Computed values

Al1 As3 Ga3 P1 (No. 156), +1% isotropic strain within the (0001) plane / HSE06 (remark: without LO-TO splitting) / highest phonon wavenumber at q = 0 (without LO–TO splitting): 382 1/cm
As2 Li1 O6 Ru1 (No. 146) / r2SCAN (remark: not the ground state; doubtful) / ΔHf: -1.3 eV/atom
Ag1 Sc1 Zr2 (No. 99) / MACE-MPA-0 (machine-learned potential) / ΔHf: -0.1 eV/atom
B2 PdCu, P = 4 GPa / SCAN / N(E) within ~0.2 eV of EF: 0.869 states/eV per atom / average vF: 3.378 10⁵ m/s
Ga1 N3 Sc1 Y1 (No. 156), uniaxially strained by +1.5% along [1-100] / r2SCAN / cell length a: 3.278 Å / c: 7.747 Å / mass density: 5.725 g/cm3 / mean nearest-neighbour (NN) spacing: 2.235 Å / shortest bond length from N to its first coordination sphere: 2.175 Å / longest N–neighbour distance in the first coordination sphere: 2.381 Å
Ir4NiPd3Si4 (I-42m) / r2SCAN / N(E) within ~0.4 eV of EF: 0.621 states/eV per atom / Hill-averaged shear modulus GH: 55.23 GPa / polycrystalline Young's modulus (Hill): 151.8 GPa / stiffness matrix element C11: 278.5 GPa / stiffness matrix element C12: 119.4 GPa / stiffness matrix element C13: 174.3 GPa
Si1 V5 (No. 65) / HSE12s / calculated Eg: 0.0 eV
Al2 Nb1 Rh4 Ti1 (No. 25) / SevenNet-l3i5 (machine-learned potential) / frequency of the lowest Γ-point optical mode (negative values denote imaginary frequencies): 54.48 1/cm